Calculated properties

Ru(0001) (clean surface), reaction SiH3(NiPr2) → SiH3* + NiPr2* (SiH3(NiPr2) = (diisopropylamino)silane) at a full inhibitor layer of butanethiol (bound by BuSH → C4H9S* + ½ H2; 5.7 per nm²), 1.57 nm² supercell, gas pressure 10 Pa | transition-state theory on r2SCAN+rVV10 (remark: not checked against measurements; from a constrained structure, not a true saddle; the final products' energy is unknown; the inhibitors move aside, over an unknown barrier; with estimated vibrations) | common logarithm of the net per-site reaction rate in s⁻¹ at 150 °C, competition from other reactions ignored -62.4 | common logarithm of the net per-site reaction rate in s⁻¹ at 250 °C, competition from other reactions ignored -50.6 | common logarithm of the net per-site reaction rate in s⁻¹ at 350 °C, competition from other reactions ignored -42.6
amorphous Si3N4 with 4.3 NH2 and 4.3 NH per nm², reaction N-H* + Hf(NMe2)4 → N-Hf(NMe2)3* + HNMe2 (Hf(NMe2)4 = tetrakis(dimethylamido)hafnium) at a full inhibitor layer of 2,2,6,6-tetramethyl-3,5-heptanedione (enol) (bound by Hthd + NH2* → C11H19O2* + NH3; 1.7 per nm²), less one molecule per cell,, 1.16 nm² cell, gas at 10 Pa | transition-state theory on r2SCAN+rVV10 (remark: not checked against measurements; its edge-sharing tetrahedra may be unusually reactive; one patch of a glass that a learned potential made; the reference layer relaxed to a lower form; the slab has a lower form; with estimated vibrations) | common logarithm of the net per-site reaction rate in s⁻¹ at 150 °C, competition from other reactions ignored -8.0 | common logarithm of the net per-site reaction rate in s⁻¹ at 250 °C, competition from other reactions ignored -7.9 | common logarithm of the net per-site reaction rate in s⁻¹ at 350 °C, competition from other reactions ignored -7.9